DFT results

According to rev-vdW-DF2//r²SCAN+rVV10, the reaction O-Ti(C5Me5)(OMe)2* + O3 → O-Ti(OMe)2(C5Me5O3)* (oxidant's insertion; following O-H* + Ti(C5Me5)(OMe)3 → O-Ti(C5Me5)(OMe)2* + MeOH; the grafted Ti is bonded to one O of the surface) on hydroxylated (101) surface of α-cristobalite SiO2, 4.9 OH nm⁻², all single silanols (1.63 nm² supercell) (remark: not checked against measurements; its electronic state is in doubt; one determinant describes ozone poorly) has a surface reaction barrier from the adsorbed reactant, E_act of 0.40 eV, an apparent activation energy (TS relative to the separated reactants) of -0.02 eV and a barrier for the reverse reaction of 0.71 eV.